Computed values

According to DFT-r2SCAN, Fe3Co5 (Pmmm) (remark: doubtful: it includes the strain energy of another functional's geometry) has a ΔHf of -0.15 eV per atom.

At the SCAN level, Au₄MnTe₄ (I4̄2m) (remark: doubtful: it includes the strain energy of another functional's geometry) shows a ΔHf of -0.20 eV per atom.

At the r2SCAN-L level, RhPdAs (P6̄2m) (remark: doubtful: it includes the strain energy of another functional's geometry) shows a ΔHf of -0.40 eV per atom.

At the DFT-HSE06 level, C₁₀H₁₀I₂N₂Pd (C2/m) (remark: doubtful: it includes the strain energy of another functional's geometry) shows a ΔHf of -0.11 eV per atom.

At the DFT-PBEsol level, Al₇N₂P₅ (I4̄m2) shows a ΔHf of -0.64 eV per atom.

At the DFT (LDA) level, C8H4As2 (P21/c) (remark: doubtful: it includes the strain energy of another functional's geometry) shows a ΔHf of 0.46 eV per atom.

According to DFT-r2SCAN, Ta₄V₅ (I4/mmm) has a ΔHf of 0.04 eV per atom.

At the SevenNet-0 (machine-learned potential) level, Cs₂LuScSe₄ (R3̄m) shows a ΔHf of -1.65 eV per atom.

At the OFR2 level, Sc₃Au₂Cu (P3̄m1) (remark: doubtful: it includes the strain energy of another functional's geometry) shows a ΔHf of -0.64 eV per atom.

According to DFT-PBEsol, LaCo2B2 (I4/mmm) has a ΔHf of -0.51 eV per atom.

According to DFT-r2SCAN, Mn₂Pt₂Ni₃ (Cmmm) has a ΔHf of -0.15 eV per atom.

According to DFT-r2SCAN, CoNiAlSi2 (P2/c) has a ΔHf of -0.48 eV per atom.

At the DFT-r2SCAN level, Re₂MoSe₄Te₂ (P3m1) (remark: doubtful: it includes the strain energy of another functional's geometry) shows a ΔHf of -0.18 eV per atom.

According to DFT-HSE06, Hf₃V₂C₂N₃ (R3m) (remark: doubtful: it includes the strain energy of another functional's geometry) has a ΔHf of -1.20 eV per atom.

According to DFT-HSE06, ordered Na₀.₇₅Li₀.₂₅O (Amm2) has a ΔHf of -1.11 eV per atom.

According to DFT-HSE06, Au4InSn2Sb (Pmm2) has a ΔHf of -0.09 eV per atom.

At the PET-OMAD-S (machine-learned potential) level, In4GaAs4Bi (R3m) shows a ΔHf of -0.15 eV per atom.

According to DFT (LDA), LaScPtNiZn4 (Amm2) (remark: doubtful: it includes the strain energy of another functional's geometry) has a ΔHf of -0.47 eV per atom.

According to WC, Cu₂MnGeS₄ (I4̄2m) (remark: doubtful: it includes the strain energy of another functional's geometry) has a ΔHf of -0.40 eV per atom.

At the SevenNet-l3i5 (machine-learned potential) level, ZnTlN₃O₆ (R3) shows a ΔHf of -0.44 eV per atom.

At the r2SCAN+rVV10 level, YFe₂Ge₂ (I4/mmm) shows a ΔHf of -0.50 eV per atom.

According to DFT-PBEsol, ZnScAlSeTe3 (P1) has a ΔHf of -0.64 eV per atom.

At the DFT-PBEsol level, ThBi (Imma) shows a ΔHf of -0.37 eV per atom.

According to DFT-HSE06, LiHg₂TlS₄ (I4̄2m) has a ΔHf of -0.46 eV per atom.